Simulation summary

crystal	symmetry	theory	result
Hf5Au	#65	DFT-PBEsol	lowest optical phonon at the zone centre (negative if imaginary) 62.89 cm⁻¹
Zn3SeTe2	#25	DFT-PBEsol	bulk modulus 54 GPa
KCaP	#189	PET-MAD-S 1.6+D3(BJ) (machine-learned potential)	lowest optical phonon at the zone centre (negative if imaginary) -58.05 cm⁻¹
VPtS2Se2	#156	MS2	net moment 0.2 μB/atom